Crystal	System	Functional	Remark	out-of-plane IR intensity per cell [km/mol]
α-cristobalite SiO2(101) with 4.9 single silanols per nm²	band of the bend of OH bonded to Si (mixed with the Si-O stretch of OH bonded to Si; motion of the slab's own bonds; the 3rd highest in wavenumber of 3 such; 2 modes per cell) at the reacting site before the step Zr-O-H* + HfCl4 → Zr-O-HfCl3* + HCl (earlier: ZrCl4 binds at O-H and loses Cl as HCl, then H2O replaces the grafted group's Cl with OH, releasing HCl (three times)), 1.6 nm² cell	DFT (PBEsol)	not checked against measurements	28